Computed values

Compound & Case & Theory & Remark & Result \\
\hline
Al on W's site in a stack of amorphous SiO2 between W(110) electrodes with 1.8 more O per nm² & in the electrode's outer plane at interface 1, at a site bonded to 2 O + 8 W, 8.8×10¹³ per cm² & r2SCAN & one site in one model; not checked against measurements & formation energy at the electrode's Fermi level (against fcc Al and bcc W) -0.69 eV \\
O in place of N in the a-ZrO$_{2}$ stack between TiN(001) electrodes & electrode surface layer at interface 1, local coordination 5×Ti, areal concentration 8.6×10¹³ cm⁻² & HSE06 & one site in one model; far spins add noise; not checked against measurements & formation energy at the electrode's Fermi level (against O2 molecules and N2 molecules) -2.15 eV \\
oxygen vacancy in TiN(001)/amorphous Al$_{2}$O$_{3}$/TiN(001) capacitor stack with 5.2 nm⁻² of additional oxygen & mixed Al/Ti site (2 Al, 1 Ti), 1.9 Å from the electrode's outermost plane at interface 1, 8.6×10¹³ cm⁻² & LAK & one site in one model; includes a wider rearrangement of the stack; not checked against measurements & formation energy at the electrode's Fermi level (against O2 molecules) 6.24 eV; scavenging energy to move this site's O into the electrode (negative if favourable) (between the electrode's inner atoms) 7.94 eV; scavenging energy to move this site's O into the electrode (negative if favourable) (in a vacancy of N that the electrode already has) 1.50 eV; energy to move this site's O to the nearer interface (negative if favourable) 3.63 eV \\
F_O in the TiN(111)/a-HfO$_{2}$/TiN(111) stack with 5.2 excess O per nm² & mixed Hf/Ti site (1 Hf, 3 Ti), 1.9 Å from the electrode's outermost plane at interface 1, 8.6×10¹³ cm⁻² & LAK & one site in one model; the defect moves or rebonds away from this site; includes a wider rearrangement of the stack; not checked against measurements & formation energy at the electrode's Fermi level (against F2 molecules and O2 molecules) -1.37 eV \\